GGA-PBE gives a neutral O vacancy (next to 1 Hf and 1 Zr) in Hf3ZrO8 (I-42m) (24-atom cell, from the pure elements) a formation energy of 5.94 eV.

SevenNet-0 (machine-learned potential) gives a neutral vacant K site ($\mathrm{Va_{K}}$) in KPt$_2$S$_3$ (R$\bar{3}$m, #166) (supercell size: 24 atoms, reference: pure elements) a formation energy of 1.95 eV.

GGA-PBE gives a neutral Ge interstitial in GeSi3 (R3) (24-atom cell, Si-rich) a formation energy of 2.85 eV.

GGA-PBE predicts that a neutral vacant La site ($\mathrm{Va_{La}}$) in Ge$_4$InLa$_4$Sn (P4/m, #83) (supercell size: 30 atoms, reference: pure elements) has a formation energy of 3.31 eV.

PET-OMat-S+D3(BJ) (machine-learned potential) gives a neutral Se-on-Bi antisite ($\mathrm{Se_{Bi}}$) (site 2 of 2) in Bi$_2$Sb$_2$SeTe$_5$ (Cm, #8) (supercell size: 30 atoms, reference: pure elements) a formation energy of 1.35 eV.

GGA-PBEsol predicts that a neutral Sn-on-Te antisite ($\mathrm{Sn_{Te}}$) in rocksalt tin monotelluride (Fm$\bar{3}$m, #225) (32-site supercell, μ_Te at the Te-rich limit) has a formation energy of 1.80 eV.

r²SCAN gives a neutral vacant Se site ($\mathrm{Va_{Se}}$) (next to 3 Cd and 1 Zn) in CdSe$_2$Zn (R3m, #160) (in-plane biaxial strain of +2%, (0001) orientation (pseudocubic {111}), 28-atom simulation cell, elemental phases as reference) (remark: doubtful: it includes the strain energy of another functional's geometry) a formation energy of 2.50 eV.

GGA-PBE predicts that a neutral vacant Be site ($\mathrm{Va_{Be}}$) (site 3 of 10) in Be$_{24}$HfMn (C2/m, #12) (supercell size: 26 atoms, reference: pure elements) has a formation energy of 1.28 eV.

r2SCAN+rVV10 gives a neutral vacant O site ($\mathrm{Va_{O}}$) (site 1 of 3) in chromium(VI) oxide (Ama2, #40) (32-site supercell, μ_O at the O-rich limit) (remark: doubtful) a formation energy of 1.21 eV.

GGA-PBEsol gives a neutral vacant Ru site ($\mathrm{Va_{Ru}}$) (next to 8 Al, 1 Cu and 5 Ru) in Al$_2$CuRu (Amm2, #38) (supercell size: 24 atoms, reference: pure elements) a formation energy of 1.81 eV.

r2SCAN+D3(BJ)-ATM predicts that a neutral N vacancy in YN (P63/mmc) (48-atom cell, N-rich) has a formation energy of 4.25 eV.

PET-MAD-S 1.6 (machine-learned potential) predicts that a neutral In-on-Sc antisite ($\mathrm{In_{Sc}}$) (site 1 of 2) in InN$_5$Sc$_2$Y$_2$ (Cm, #8) (supercell size: 30 atoms, reference: pure elements) has a formation energy of 4.29 eV.

GGA-PBE gives the neutral F interstitial ($\mathrm{F_{i}}$) in rocksalt lead(II) telluride (32-site supercell, μ_Te at the Te-rich limit) a formation energy of -1.93 eV.

PET-OMAD-S (machine-learned potential) gives a neutral vacant Sr site ($\mathrm{Va_{Sr}}$) in PtSiSr (P2$_1$3, #198) (supercell size: 24 atoms, reference: pure elements) a formation energy of 3.00 eV.

r²SCAN gives a neutral Ge vacancy (site 3 of 3) in CaGe2O5 (P-1) (32-atom cell, from the pure elements) a formation energy of 11.87 eV.

r²SCAN gives a neutral Si vacancy (site 2 of 4) in ZrTiSi4 (Amm2) (30-atom cell, from the pure elements) a formation energy of 1.08 eV.

WC gives a neutral vacant Li site ($\mathrm{Va_{Li}}$) (site 3 of 8) in Li$_{16}$NbOP$_8$Ta (R3, #146) (supercell size: 27 atoms, reference: pure elements) (remark: doubtful: it includes the strain energy of another functional's geometry) a formation energy of 2.19 eV.

SevenNet-l3i5+D3(BJ) (machine-learned potential) predicts that a neutral Se vacancy (site 3 of 3) in nevskite (BiSe) (P-3m1) (36-atom cell, Bi-rich) has a formation energy of 1.08 eV.

GGA-PBEsol gives a neutral C-on-Si antisite ($\mathrm{C_{Si}}$) (site 2 of 2) in C$_3$Si$_2$Sn (P3m1, #156) (supercell size: 54 atoms, reference: pure elements) a formation energy of 4.60 eV.

GGA-PBE gives a neutral Nb vacancy in AlB2-type NbB2 (P6/mmm) (24-atom cell, Nb-rich) (remark: doubtful: it includes the strain energy of another functional's geometry) a formation energy of 1.84 eV.

optB88-vdW predicts that a neutral vacant Ge site ($\mathrm{Va_{Ge}}$) (3-fold site) in C$_3$Ge$_2$Si$_4$Sn (P3m1, #156) (supercell size: 30 atoms, reference: pure elements) (remark: doubtful: it includes the strain energy of another functional's geometry) has a formation energy of -1.08 eV.

r²SCAN predicts that a neutral vacant Ge site ($\mathrm{Va_{Ge}}$) (site 2 of 2) in GeSi$_2$ (P3m1, #156) (24-site supercell, μ_Ge at the Ge-rich limit) (remark: doubtful: it includes the strain energy of another functional's geometry) has a formation energy of 2.85 eV.

MACE-MPA-0 (machine-learned potential) predicts that a neutral vacant Si site ($\mathrm{Va_{Si}}$) in SiTiY (P4/nmm, #129) (supercell size: 24 atoms, reference: pure elements) has a formation energy of 3.29 eV.

PBE+D3 gives a neutral vacant O site ($\mathrm{Va_{O}}$) (next to 1 Cd and 3 In) in CdIn$_4$O$_8$Zn (F$\bar{4}$3m, #216) (supercell size: 28 atoms, reference: pure elements) (remark: doubtful: it includes the strain energy of another functional's geometry) a formation energy of 3.47 eV.